DFT results

monoclinic Al2Ga3P3Se3 [#6] | rSCAN | formation energy: -0.72 eV atom⁻¹
orthorhombic HfNbWAl9 [#42] | HSE06 | formation energy: -0.37 eV atom⁻¹
cubic HfIrCoAl [#216] | TPSS (remark: doubtful: it includes the strain energy of another functional's geometry) | formation energy: -0.81 eV atom⁻¹
cubic Ca2PtPd [#225] | OFR2 | formation energy: -0.74 eV atom⁻¹
tetragonal W4Cu [#87] | LDA (remark: doubtful: it includes the strain energy of another functional's geometry) | formation energy: 0.33 eV atom⁻¹
hexagonal Ti2RuNiAl2 [#187] | r²SCAN | formation energy: -0.54 eV atom⁻¹
tetragonal Au2AgSn [#123] | PBEsol | formation energy: -0.10 eV atom⁻¹
Ca2MgO3 [P-3m1] | PBEsol | formation energy: -2.91 eV atom⁻¹
orthorhombic Ga2TaNbO8 [#65] | SevenNet-l3i5 (machine-learned potential) | formation energy: -2.29 eV atom⁻¹
tetragonal Nb2Pd [#129] | PBEsol | formation energy: -0.23 eV atom⁻¹
rhombohedral KMg4P3 [#166] | r²SCAN | formation energy: -0.79 eV atom⁻¹
tetragonal AgMg2GaO4 [#121] | LAK (remark: doubtful: it includes the strain energy of another functional's geometry) | formation energy: -2.20 eV atom⁻¹